At the harmonic transition-state theory on rev-vdW-DF2 level, SiCl4* → SiCl3* + Cl* on O-precovered, Si-terminated Mo3Si(110) (16.3 O/nm²) (supercell area of 1.35 nm²) (remark: this method missed its lab check on clean surfaces' barriers; the surface itself rearranges; the layer rearranges into a lower form than its reference; the barrier may be too high, as the path starts above the reactants' lowest state; counts from the reactant's rearranged layer; the top may be too high, as its layer is in a higher form than the reactant's; the search may have missed a lower arrangement of the layer; may include a further rebuilding of the surface; the barrier may be too low, as DFT didn't follow the whole path; a lower path may have been missed; may be too fast, as any rise to the separated fragments isn't counted) shows a log10(kf/s⁻¹) at 200 °C of -3.5, a log10(kf/s⁻¹) at 300 °C of -0.6 and a log10(kf/s⁻¹) at 400 °C of 1.4.